Calculated properties

YPd2Au8, (100) film, about 7 Å thick (on the ordered crystal's own axes), with Li for the outermost Au / HISS / WF: 3.91 eV
CoSe₂ (space group P3̄m1, trigonal), 2D sheet, 3 layers / r2SCAN+rVV10 / WF: 5.78 eV
Au₂Al, (110) thin film, about 10 Å thick, with Ag for the outermost Au / DFT-LDA / WF: 4.56 eV
Zr₂TiNbN₄ (space group P4mm, tetragonal), (110) surface plane, 4.4 Å film / HSE06 hybrid DFT / WF: 2.66 eV
BaPd₂Ga (space group Pmmn, orthorhombic), (100) surface plane, 8.7 Å film / r2SCAN+SOC / WF: 3.04 eV
BaCa₂Mg (space group P4/mmm, tetragonal), (110) surface plane, 11.1 Å film / PBEsol+D3 / WF: 2.66 eV
Sc₃CoCu₂ (space group Cmmm, orthorhombic), (010) surface plane, 20.2 Å film / HSE12s / WF: 3.66 eV
CaYPt₂ (space group Fm3̄m, cubic), (110) surface plane, 9.7 Å film / HSE06 hybrid DFT / WF: 3.08 eV
BaMgAg (space group I4/mmm, tetragonal), (100) surface plane, 7.1 Å film / r2SCAN meta-GGA / WF: 2.69 eV
Hf₅AlPb₂ (space group I4/mcm, tetragonal), (101) surface plane, 9.8 Å film / HSE06 hybrid DFT / WF: 3.70 eV
ScPd₂AgGa₂ (space group P3̄m1, trigonal), (101̄0) surface plane, 7.6 Å film / DFT-LDA / WF: 4.75 eV
LuIrSn (space group P6̄2m, hexagonal), (101̄0) surface plane, 12.9 Å film / HSE06 hybrid DFT / WF: 3.84 eV